{"formula": "W_Mo–V_S complex in free-standing monolayer 2H-MoS2", "xc": "HSE06", "remark": "not checked against measurements", "binding energy (positive if they attract) (between neutral defects) [eV]": -0.02}
{"formula": "V_Mo–Vac_Se defect complex in free-standing monolayer 2H-MoSe2", "xc": "r²SCAN+rVV10", "remark": "not checked against measurements", "binding energy (positive if they attract) (between neutral defects) [eV]": 0.24}